| compound | case | theory | remark | IR intensity per cell summed over both in-plane directions [km/mol] |
|---|---|---|---|---|
| α-cristobalite SiO2(101) with 4.9 single silanols per nm² | band of the antisymmetric C-H stretch of CH3 bonded to Si (6 modes per cell) at the reacting site before the step O-SiMe3* + AlCl3 → O-AlCl2* + SiMe3Cl (earlier: SiMe3(NMe2) binds at O-H and loses NMe2 as HNMe2), 1.6 nm² cell | DFT-PBEsol | not checked against measurements; rough, from few k-points | 15 |